LDA predicts that the Zn_Si defect in thortveitite (scandium disilicate) in C2/m (site fraction 1/8) (remark: doubtful: it includes the strain energy of another functional's geometry) has a substitutional energy of 9.61 eV.
PBEsol gives the Ni_Pd defect (site 4 of 4) in YPd9In2 in P4/mmm (site fraction 1/18) a substitutional energy of 0.80 eV.
optB88-vdW predicts that the N_C defect (site 1 of 3) in Ta4Nb2C3 in P3m1 (site fraction 1/12) (remark: doubtful: it includes the strain energy of another functional's geometry) has a substitutional energy of -1.10 eV.
PBEsol predicts that the P_N defect in Hf4BN2 in Cmcm (site fraction 1/12) has a substitutional energy of 2.69 eV.